Computed values

compound & space group & case & functional & remark & result \\
\hline
Al$_5$FeHf & P4/mmm & -3.6% biaxial strain in the (110) plane & rMS-RPBEl & - & strain energy per atom 32.15 meV atom⁻¹; mean in-plane stress σ$_∥$ (positive = tensile) -9.002 GPa \\
spinel Si$_3$N$_4$ & - & +1.6% uniaxial strain along [110] & PET-OMAD-S (machine-learned potential) & - & strain energy per atom 3.921 meV atom⁻¹; σ (uniaxial, tension positive) 9.288 GPa \\
Al$_4$CO$_4$ & Cmc2$_1$ & +0.5% uniaxial strain along [001] & PBEsol & - & strain energy per atom 0.118 meV atom⁻¹; σ (uniaxial, tension positive) 0.747 GPa \\
Mg2GaAl3O8 & R3m & -1.2% biaxial strain in the (10-10) plane & r2SCAN & - & strain energy per atom 3.732 meV atom⁻¹; mean in-plane stress σ$_∥$ (positive = tensile) -4.961 GPa \\
fcc Ir & Fm$\bar{3}$m & +1.5% biaxial strain in the (110) plane & GFN1-xTB (tight binding) & - & strain energy per atom 9.304 meV atom⁻¹; mean in-plane stress σ$_∥$ (positive = tensile) 5.894 GPa \\
PtS & P4$_2$/m & +2% biaxial strain in the (100) plane, other dimensions held & PET-OMAD-S (machine-learned potential) & - & strain energy per atom 14.08 meV atom⁻¹; mean in-plane stress σ$_∥$ (positive = tensile) 6.349 GPa \\
NbP2 & C2/m & +1% biaxial strain in the (001) plane & WC & - & strain energy per atom 3.133 meV atom⁻¹; mean in-plane stress σ$_∥$ (positive = tensile) 3.090 GPa \\
Sc2Si4O11 & P-1 & +1.6% uniaxial strain along [100], other dimensions held & rev-vdW-DF2 & - & strain energy per atom 1.923 meV atom⁻¹; σ (uniaxial, tension positive) 3.010 GPa \\
Pt$_3$V$_2$ & Immm & +3% biaxial strain in the (100) plane & MEAM (force field) & - & strain energy per atom 31.77 meV atom⁻¹; mean in-plane stress σ$_∥$ (positive = tensile) 10.63 GPa \\
Ba4Ta2O9 & P63/m & +2.4% uniaxial strain along [1-100] & r2SCAN & - & strain energy per atom 2.815 meV atom⁻¹; σ (uniaxial, tension positive) 2.211 GPa \\
In$_2$Zn$_2$As$_2$SeS & Pm & +2.25% shear strain between [100] and [010] & PET-OMat-S (machine-learned potential) & - & strain energy per atom 0.673 meV atom⁻¹; shear component of the stress tensor 0.357 GPa \\
Sn$_2$Pb$_2$SeS$_3$ & Cmmm & +1% uniaxial strain along [001], other dimensions held & r2SCAN+rVV10+SOC & - & strain energy per atom 0.834 meV atom⁻¹; σ (uniaxial, tension positive) 0.996 GPa \\
Gd2BiO2 & I4/mmm & +4.5% shear strain between [100] and [001] & PET-OMat-S (machine-learned potential) & - & strain energy per atom 3.245 meV atom⁻¹; shear component of the stress tensor 1.059 GPa \\
montroydite (HgO) & Pnma & -2.4% uniaxial strain along [010], other dimensions held & r2SCAN+D3(BJ) & doubtful: two programs disagree under rev-vdW-DF2 & strain energy per atom 2.420 meV atom⁻¹ \\
Heusler Ru$_2$TiSi & - & +1% uniaxial strain along [110], other dimensions held & PET-OMat-S (machine-learned potential) & - & strain energy per atom 1.657 meV atom⁻¹; σ (uniaxial, tension positive) 3.924 GPa \\
Ti$_3$Sr$_4$O$_{10}$ & I4/mmm & +4.5% shear strain between [110] and [001] & PET-MAD-S 1.6+D3(BJ) (machine-learned potential) & - & strain energy per atom 6.905 meV atom⁻¹; shear component of the stress tensor 3.912 GPa \\
Pt$_4$MgCa$_2$Ge$_3$ & P$\bar{4}$m2 & -2% biaxial strain in the (110) plane & r2SCAN & doubtful & strain energy per atom -0.119 meV atom⁻¹ \\
SnC9Si2 & P-4m2 & +2.4% uniaxial strain along [110] & PET-MAD-S 1.6 (machine-learned potential) & - & strain energy per atom 5.908 meV atom⁻¹; σ (uniaxial, tension positive) 9.505 GPa \\
SnSi$_7$C$_8$ & R3m & +2% biaxial strain in the (0001) plane, other dimensions held & PET-MAD-S 1.6 (machine-learned potential) & - & strain energy per atom 14.14 meV atom⁻¹; mean in-plane stress σ$_∥$ (positive = tensile) 9.893 GPa \\
Al$_2$V$_5$C$_3$ & R$\bar{3}$m & +1.5% shear strain between [1-100] and [11-20] & SevenNet-l3i5 (machine-learned potential) & - & strain energy per atom 0.544 meV atom⁻¹; shear component of the stress tensor 1.011 GPa \\
tetragonal PbCsBr$_3$ & - & -3% uniaxial strain along [001], other dimensions held & PET-MAD-S 1.6 (machine-learned potential) & - & strain energy per atom 6.194 meV atom⁻¹; σ (uniaxial, tension positive) -1.679 GPa \\
hexagonal HfB$_2$ & - & +3% uniaxial strain along [0001], other dimensions held & CHGNet 0.3.0 (machine-learned potential) & - & strain energy per atom 9.458 meV atom⁻¹; σ (uniaxial, tension positive) 9.434 GPa \\
Zn$_3$Cd$_3$Se$_5$Te & P3m1 & -0.8% biaxial strain in the (0001) plane & Stillinger-Weber (force field) & - & strain energy per atom 1.394 meV atom⁻¹; mean in-plane stress σ$_∥$ (positive = tensile) -1.075 GPa \\
tetragonal PbTiO3 & P4mm & +1.5% shear strain between [110] and [001] & MACE-MPA-0 (machine-learned potential) & - & strain energy per atom 0.345 meV atom⁻¹; shear component of the stress tensor 0.504 GPa \\